cubic PbHfO3 [Pm-3m], started as Pmmm | MACE-MPA-0 (machine-learned potential) | energy relative to the Pm-3m structure: 0.00 meV/atom
CaSnO3 [P4mm] | WC (remark: doubtful: it includes the strain energy of another functional's geometry) | energy relative to the Pm-3m structure: -28.91 meV/atom
cubic lead titanium oxide [Pm-3m, cubic], input space group Pmmm, No. 47 | PW91 | energy relative to the Pm-3m structure: 0.00 meV/atom
lead zirconium oxide [Amm2, orthorhombic] | SevenNet-l3i5 (machine-learned potential) | energy relative to the Pm-3m structure: -50.18 meV/atom
elemental silicon [Cmcm, orthorhombic] | DFT-LDA | energy relative to the Pm-3m structure: -7.17 meV/atom
SrZrO3 [R3m] | DFT (PBE) | energy relative to the Pm-3m structure: -2.63 meV/atom
T1-phase sodium metaniobate | DFT (PBEsol) | energy relative to the Pm-3m structure: -16.80 meV/atom
rhombohedral elemental antimony [R-3m, rhombohedral] | DFT (PBEsol) (remark: doubtful: it includes the strain energy of another functional's geometry) | energy relative to the Pm-3m structure: -34.41 meV/atom
tetragonal BaTiO3 [P4mm] | DFT (r2SCAN) (remark: doubtful: it includes the strain energy of another functional's geometry) | energy relative to the Pm-3m structure: -5.61 meV/atom
lithium metaniobate [Pnma, orthorhombic] | DFT (PBEsol) | energy relative to the Pm-3m structure: -134.7 meV/atom
potassium metaniobate [Amm2, orthorhombic] | optB88-vdW | energy relative to the Pm-3m structure: -5.44 meV/atom
YAP (yttrium monoaluminate) | DFT (r2SCAN) | energy relative to the Pm-3m structure: -119.6 meV/atom
lead metastannate [I4/m, tetragonal] | MACE-MPA-0 (machine-learned potential) | energy relative to the Pm-3m structure: -3.12 meV/atom
tetragonal perovskite strontium tin oxide | DFT-LDA (remark: doubtful: it includes the strain energy of another functional's geometry) | energy relative to the Pm-3m structure: -40.77 meV/atom
rhombohedral lanthanum gallium oxide, initial space group R-3c | MACE-MPA-0+D3(BJ) (machine-learned potential) | energy relative to the Pm-3m structure: -53.15 meV/atom
calcium zirconium trioxide [I4/mcm, tetragonal] | MACE-MPA-0+D3(BJ) (machine-learned potential) | energy relative to the Pm-3m structure: -130.8 meV/atom
zinc-blende lead monoselenide | DFT (PBEsol) (remark: doubtful: it includes the strain energy of another functional's geometry) | energy relative to the Pm-3m structure: 54.59 meV/atom
caesium lead chloride [I4/mcm, tetragonal] | DFT (PBEsol) | energy relative to the Pm-3m structure: -13.31 meV/atom